Computed values

Au3Pt2Y3 (P-62m) | r²SCAN | enthalpy of formation: -1.10 eV per atom